We ran AM05 on BaNi4O8 in R-3m, #166 and found that its magnetic moment is 0.14 μB/atom.

When InGaAl2Sb4 in P222, #16 is calculated with r²SCAN, the volume is 24.5 Å³/atom.

We ran CHGNet 0.3.0 (machine-learned potential) on Hf2Ti4NiSb in Pm, #6 (+1.6% biaxial strain in the (100) plane, other dimensions held) and found that its energy relative to the unstrained cell is 8.464 meV/atom and its mean in-plane stress, positive in tension is 4.384 GPa.

When Y4Rh3Pt in P4/mmm, #123 is calculated with r²SCAN, the formation energy is -1.00 eV/atom.